Computed values

1. Pd9CuIn2 intermetallic (space group P4/mmm, no. 123), neutral vacant In site, 24-atom supercell, referenced to the pure elements: HSE06 (remark: doubtful: it includes the strain energy of another functional's geometry) formation energy 3.77 eV
2. ordered PbSnSe0.75Te1.25 (space group Cm, no. 8), neutral vacant Pb site (site 1 of 3), 32-atom supercell, referenced to the pure elements: HSE06 formation energy 1.50 eV
3. KAgRuCl6 (space group P312), neutral He interstitial, 27-atom cell, from the pure elements: PBEsol formation energy 0.07 eV
4. Hf2Pd intermetallic (space group Fd-3m, no. 227), neutral N interstitial, hafnium-rich, 24 atoms/cell: vdW-DF (remark: doubtful: it includes the strain energy of another functional's geometry) formation energy -4.45 eV
5. CaAu10Ag2 (space group P-1), neutral Au-on-Ag antisite, 26-atom cell, from the pure elements: r2SCAN formation energy -0.06 eV
6. Ga3Al3P5Sb (space group P3m1), neutral Ga vacancy (site 1 of 3), 36-atom cell, from the pure elements: PBEsol formation energy 3.75 eV
7. Mg3Y3Zn2Al intermetallic (space group P31m, no. 157), neutral vacant Zn site, 27-atom supercell, referenced to the pure elements: PBEsol formation energy 1.69 eV
8. scandium indium gallium nitride ScInGaN3 (space group Cc, no. 9), neutral vacant In site, 36-atom supercell, referenced to the pure elements: r2SCAN+rVV10 formation energy 6.46 eV
9. Ca3Y intermetallic (space group P4/nmm, no. 129), neutral vacant Y site, calcium-rich, 32 atoms/cell: HSE06 (remark: doubtful: it includes the strain energy of another functional's geometry) formation energy 2.02 eV
10. titanium zinc antimonide Ti8ZnSb2 (space group P-1, no. 2), neutral Zn-on-Ti antisite (site 1 of 4), 33-atom supercell, referenced to the pure elements: HSE06 (remark: doubtful: it includes the strain energy of another functional's geometry) formation energy 0.26 eV
11. Nb4NiP (space group P4/mcc), neutral O interstitial, 24-atom cell, from the pure elements: PBEsol formation energy -2.14 eV
12. yttrium scandium gallium nitride YScGa2N4 (space group P2/m, no. 10), neutral F interstitial, 32-atom supercell, referenced to the pure elements: BLYP (remark: doubtful: it includes the strain energy of another functional's geometry) formation energy 0.28 eV
13. LaHf2Zn9 (space group R-3m), neutral Hf vacancy, 36-atom cell, from the pure elements: HSE06 (remark: doubtful: it includes the strain energy of another functional's geometry) formation energy 1.93 eV
14. ordered Cd0.875Hg0.125S0.875Se0.125 (space group R3m, no. 160), neutral vacant Cd site (site 7 of 7), 48-atom supercell, referenced to the pure elements: PBEsol formation energy 3.99 eV
15. Ba2SrCaSe4 (space group P2/m), neutral Se vacancy (next to 3 Ba, 1 Ca and 2 Sr), 32-atom cell, from the pure elements: BLYP (remark: doubtful: it includes the strain energy of another functional's geometry) formation energy 5.62 eV
16. ordered Hf0.2Zr0.2Ti0.6N (space group I4mm, no. 107), neutral vacant Ti site (site 1 of 3), 50-atom supercell, referenced to the pure elements: r2SCAN+SOC (remark: doubtful: it includes the strain energy of another functional's geometry) formation energy 2.04 eV
17. La2CoZnBi (space group P4/mmm), neutral H interstitial, 30-atom cell, from the pure elements: optPBE-vdW (remark: doubtful: it includes the strain energy of another functional's geometry) formation energy 0.34 eV
18. Ga2STe2 (space group Imm2, no. 44), neutral S self-interstitial, 35-atom supercell, referenced to the pure elements: r2SCAN formation energy 1.06 eV
19. ordered AlP0.2Sb0.8 (space group I-4, no. 82), neutral Sb-on-Al antisite (next to 4 Sb), 40-atom supercell, referenced to the pure elements: PBEsol formation energy 1.71 eV
20. Zr4V2C3N3 (space group P3m1, no. 156), neutral vacant C site (site 2 of 3), 36-atom supercell, referenced to the pure elements: PET-OMat-S (machine-learned potential) formation energy 1.18 eV
21. titanium tin platinum sulfide Ti2SnPtS8 (space group P3m1, no. 156), neutral vacant Ti site (site 2 of 2), 36-atom supercell, referenced to the pure elements: PET-MAD-S 1.6 (machine-learned potential) (remark: doubtful: it includes the strain energy of another functional's geometry) formation energy 5.90 eV
22. In5Ga2AsSb6 (space group P1, no. 1), neutral vacant Sb site (site 1 of 6), 28-atom supercell, referenced to the pure elements: SG4 (remark: doubtful: it includes the strain energy of another functional's geometry) formation energy 2.52 eV
23. Sc2AgGa intermetallic (space group Fm-3m, no. 225), neutral vacant Sc site, 32-atom supercell, referenced to the pure elements: PET-OMat-S (machine-learned potential) formation energy 1.94 eV
24. HfIr2In intermetallic (space group I4/mmm, no. 139), neutral vacant Hf site, 32-atom supercell, referenced to the pure elements: HSE06 (remark: doubtful: it includes the strain energy of another functional's geometry) formation energy 5.31 eV
25. Y3Ru3Ga8 intermetallic (space group C2/m, no. 12), neutral vacant Y site (12-fold site), 28-atom supercell, referenced to the pure elements: PBEsol formation energy 4.23 eV
26. TiSnS3Se, neutral Sn vacancy in a sheet, 36-atom cell, from the pure elements: HSE06 (remark: doubtful: it includes the strain energy of another functional's geometry) formation energy 2.76 eV
27. BaAu3Si (space group I4mm), neutral C interstitial, 25-atom cell, from the pure elements: r2SCAN formation energy 4.39 eV
28. MgSc3O (space group Pm-3m), neutral Mg-on-Sc antisite, 40-atom cell, from the pure elements: HSE06 (remark: doubtful: it includes the strain energy of another functional's geometry) formation energy 0.92 eV
29. Y4As3Te (space group P63/mmc), neutral As vacancy (site 1 of 2), 48-atom cell, from the pure elements: r2SCAN formation energy 4.16 eV
30. AlB2N3 (space group Pm, no. 6), neutral vacant N site (site 2 of 6), 48-atom supercell, referenced to the pure elements: LDA (remark: doubtful: it includes the strain energy of another functional's geometry) formation energy 6.15 eV
31. magnesium indium vanadium oxide MgIn2VO6 (space group R3, no. 146), neutral vacant In site (site 2 of 2), 40-atom supercell, referenced to the pure elements: r2SCAN+D3(BJ)-ATM (remark: doubtful: it includes the strain energy of another functional's geometry) formation energy 2.46 eV
32. FrBe2BO3F2 (space group R32, no. 155), neutral vacant O site, 36-atom supercell, referenced to the pure elements: PBEsol (remark: doubtful: the cell isn't fully relaxed) formation energy 7.03 eV